Simulation summary

* Cs4H10Mg3 in Cmce: DFT (r2SCAN) electron density of states mass 0.94 m_e, effective density of conduction states at 300 K 2.3e+19 per cm³, distance to the next conduction band 0.35 eV, hole mass 2.1 m_e, hole density of states mass 3.7 m_e, effective density of valence states at 300 K 1.8e+20 per cm³
* C15H13N3O5 in P-1: r2SCAN+rVV10 electron density of states mass 10 m_e, effective density of conduction states at 300 K 8.4e+20 per cm³, distance to the next conduction band 0.01 eV, hole mass 14 m_e, hole density of states mass 9.6 m_e, effective density of valence states at 300 K 7.5e+20 per cm³